Cl2(ads) on freestanding ML-MoS2, molecular adsorption, coverage 0.72 nm⁻² by r²SCAN+rVV10 => d_min(Cl_ads···S_surf), nonbonded 2.79 Å, largest Δd(Cl-Cl) on adsorption 0.044 Å